{"formula": "In4ScN5", "sg": "Cm, No. 8", "case": "(010)-oriented surface, 3.5 Å thick film", "xc": "optB88-vdW", "electron affinity χ [eV]": 3.53}
{"formula": "ZnHfN2", "sg": "I-42d", "case": "(110) surface, 6.6 Å film", "xc": "EV93", "electron affinity χ [eV]": 2.41}
{"formula": "Sb2OS2", "sg": "Cmc2_1, No. 36", "case": "(110)-oriented surface, 3.7 Å thick film", "xc": "HSE06", "electron affinity χ [eV]": 3.85}
{"formula": "BiSeBr", "case": "2D sheet", "xc": "PBEsol", "remark": "doubtful", "electron affinity χ [eV]": 4.92}
{"formula": "MnSe", "sg": "P6_3mc, No. 186", "case": "(10-10)-oriented surface, 14.3 Å thick film", "xc": "r2SCAN", "remark": "not the ground state", "electron affinity χ [eV]": 4.00}
{"formula": "La2OS2", "case": "(010)-oriented film, ca. 8 Å thick, in the ordered crystal's own setting", "xc": "HISS", "electron affinity χ [eV]": 2.28}
{"formula": "TlK2Br3", "sg": "Immm, No. 71", "case": "(001)-oriented surface, 7.0 Å thick film", "xc": "PBEsol", "electron affinity χ [eV]": 1.48}
{"formula": "Hg2NaKBr6", "sg": "R-3, No. 148", "case": "(11-20)-oriented surface, 3.6 Å thick film", "xc": "EV93", "electron affinity χ [eV]": 3.17}